Simulation summary

Compound; Space group; System; Functional; Remark; Result; measured
8H-SiC; -; under biaxial strain of -0.8% in the (101̄0) plane; PBEsol; -; electron effective mass 0.37 m_0; unstrained SiC (phase not stated): electron mass 0.6 m_e (mean value)
orthorhombic TiGeO₄; Cmmm, No. 65; P = 5 GPa; GW (G0W0@PBEsol); -; calculated electronic band gap 3.03 eV; -
cubic SrSnNbTiO₆; F4̄3m, No. 216; P = 5 GPa; CHGNet 0.3.0 (machine-learned potential); -; volume 12.7 Å³/atom; -
GaScN2; P3m1; -; PBE0; -; calculated lowest direct bandgap 4.227 eV; -
monoclinic Ge₃SiO₈; P2/m, No. 10; (100) plane strained biaxially by +2%, remaining dimensions unchanged; LDA; -; hole effective mass (harmonic mean over directions) 1.338 m_0; -
orthorhombic TlSbI₄; Cmmm, No. 65; -; PBEsol; -; electron effective mass 0.26 m_0; -
Ca2TiSnO6; P4mm; -; HSEsol; -; calculated lowest direct bandgap 4.108 eV; -
InGa7Se7S; P3m1; -; revPBE+D3(BJ); -; hole effective mass (harmonic mean over directions) 0.244 m_0; -
zinc-blende SiGe; F-43m; at 6 GPa; GW (G0W0@PBE); -; calculated electronic band gap 0.91 eV; Si0.5Ge0.5 (alloy, amorphous): optical gap 1.43 eV (film, hydrogenated a-Si,Ge:H, about 50 at.% Ge, magnetron sputtered, Tauc plot)
PtNiSn; P63/mmc; at 10 GPa; PBEsol; -; calculated electronic band gap 0.00 eV; -
tetragonal GeSi₇; P4̄m2, No. 115; -; PBEsol; -; "second-order elastic constant C33 151.2 GPa; second-order elastic constant C44 71.86 GPa; VRH Poisson's ratio 0.229; theoretical Vickers hardness (H_v, empirical model) 9.053 GPa; speed of sound (longitudinal, polycrystalline) 7.902 km/s; v_t (polycrystal) 4.683 km/s"; -
monoclinic In₅AlP₂As₄; Pm, No. 6; under biaxial strain of -1.6% in the (001) plane; PBE; -; "strain-induced change in total energy 5.188 meV per atom; average in-plane stress (σ_xx + σ_yy)/2 (tensile > 0) -1.966 GPa"; -
trigonal Co₂NiSi₆; P3̄m1, No. 164; -; optB88-vdW; -; density of states within about 0.2 eV of the Fermi energy 0.227 states/eV per atom; -
Hf2TiSiO8; Cmm2; -; LDA; -; hole effective mass (harmonic mean over directions) 2.367 m_0; -
cubic TaSTe; F4̄3m, No. 216; -; SevenNet-0 (machine-learned potential); -; volume 24.8 Å³/atom; -
rhombohedral AuCu₃OS; R3m, No. 160; cell parameters taken from AgCu₃OS; MACE-MPA-0 (machine-learned potential); doubtful: it relaxed to a cell whose proportions differ from the given one's by over 8%; "G_Hill 4.28 GPa; modulus of elasticity (Hill average) 12.47 GPa; second-order elastic constant C11 47.91 GPa; second-order elastic constant C12 42.73 GPa; second-order elastic constant C13 58.13 GPa; second-order elastic constant C33 92.61 GPa"; -